Simulation summary

| formula | symmetry | case | observed | method | remark | result |
|---|---|---|---|---|---|---|
| NiV | P4/mmm | - | - | r2SCAN | - | density 7.86 g/cm3; ΔE vs. competing phases 22 meV per atom; cohesive energy 4.84 eV/atom; electronic DOS g(EF) 0.86 per eV per atom |
| Ti2GeO6 | Fddd | - | - | HSE06 | - | calculated band-gap energy 4.09 eV |
| Ga6Ba4O13 | I-43m | - | - | HSE06 | - | calculated minimum direct band gap 4.03 eV |
| M'-YTaO4 | P2/c | - | YTaO4 (M' monoclinic, P2/c): density 7.55 g/cm³ (lightly doped phosphor) | r2SCAN | - | density 7.53 g/cm3; ΔE vs. competing phases -67 meV per atom; cohesive energy 7.47 eV/atom |
| Sn16TcGe8Si7 | P-4 | - | - | r2SCAN | - | atomic volume 28.1 Å³ per atom |
| tricobalt boride | Pnma | elements: metals | - | r2SCAN | - | lowest antisite pair formation energy 2.30 eV |
| Hf4Y3KSb2Te2O24 | P-3 | - | - | HSE06 | - | calculated band-gap energy 5.06 eV |
| In11Ni9RbCs | R3m | - | - | r2SCAN+rVV10 | - | density 6.71 g/cm3; ΔE vs. competing phases 63 meV per atom; cohesive energy 3.57 eV/atom; electronic DOS g(EF) 0.40 per eV per atom |
| ThCe3O8 | Pm-3m | - | - | r2SCAN | - | density 7.87 g/cm3; ΔE vs. competing phases 7 meV per atom; cohesive energy 7.21 eV/atom |
| BaTi10Ga26O5 | I4/mmm | - | - | r2SCAN | - | calculated band-gap energy 0.00 eV |
| NiFe3O6 | P1 | - | - | r2SCAN+U | the magnetic order is undecided | net magnetic moment μ 0.40 μB/atom |
| RbLiO | Pnma | - | - | HSE06 | - | calculated band-gap energy 3.79 eV |
| 2H-tantalum disulfide | - | - | - | r2SCAN+rVV10 | the magnetic order is undecided | maximum local moment m_max 0.30 μ_B; magnetisation μ0M 0.13 T; magnitude of the spin polarization at the Fermi level 46 %; ferromagnetic stabilization energy relative to the lowest competing magnetic order 2 meV per magnetic atom |
| Co7Li16Cs16BO32 | P1 | - | - | r2SCAN+U | - | incompressibility 40 GPa |
| TiCuLaBaO6 | P4/mmm | - | - | r2SCANh | - | net magnetic moment μ 0.00 μB/atom |
| Pt4Ni20Ge22BAs | P1 | (10-1) slab, treated as non-magnetic | - | r2SCAN | - | surface formation energy 1.36 J/m^2 |
| HgHfB | P-3m1 | - | - | r2SCAN | - | shear elastic modulus 59 GPa; E-modulus 156 GPa |
| ferberite (iron tungstate) | P2/c | - | - | r2SCAN | - | net magnetic moment μ 0.00 μB/atom |
| GaCd3Mg5Se9 | P1 | - | - | HSEsol | - | atomic volume 26.6 Å³ per atom |
| chalcopyrite magnesium silicon arsenide | - | - | - | r2SCAN | - | atomic volume 23.4 Å³ per atom |
| Mo5Ta5S2 | Immm | - | - | r2SCAN+rVV10 | - | density 11.29 g/cm3; ΔE vs. competing phases 218 meV per atom; cohesive energy 6.76 eV/atom; electronic DOS g(EF) 0.57 per eV per atom |
| CuPt2CsSi | I4mm | - | - | r2SCAN | - | density 8.38 g/cm3; cohesive energy 4.34 eV/atom; electronic DOS g(EF) 0.272 per eV per atom |
| Al2MgCaLi2N4 | Pc | (100) slab | - | r2SCAN | may be polar | surface formation energy 1.51 J/m^2 |
| Cs2PdSi5Se4S8 | I4/mcm | P on S's site | - | r2SCAN, against HSE06's band edges | - | donor ionization energy ΔED from the conduction band edge 2.88 eV; acceptor level above the VBM 1.30 eV; ionization energy of the deepest defect level, measured from the nearer band edge 1.30 eV; classical capture barrier 1.40 eV |
| NiBi2O6 | P-31m | - | - | r2SCAN+U | - | density 8.41 g/cm3; ΔE vs. competing phases 144 meV per atom |
| Rh3ErSi2 | P63/mmc | - | - | r2SCAN | - | density 9.48 g/cm3; electronic DOS g(EF) 0.204 per eV per atom |
| Zr26Li12N39 | P-3 | - | - | r2SCAN | - | enthalpy of formation -1.62 eV/atom |
| Pd6LaLiB | P4/nmm | (101) slab | - | r2SCAN | - | surface formation energy 1.30 J/m^2 |
| Ac4Si3 | I-43d | - | - | r2SCAN+rVV10 | - | density 7.23 g/cm3; cohesive energy 4.92 eV/atom; electronic DOS g(EF) 0.016 per eV per atom |
| AuRuHf2 | P4/nmm | - | - | r2SCAN | - | incompressibility 173 GPa |
| BaAu2GeS4 | I222 | - | - | r2SCAN | - | net magnetic moment μ 0.00 μB/atom |
| SbO3H | P-1 | (001) slab | - | r2SCAN+D4 | - | ionization energy 8.13 eV |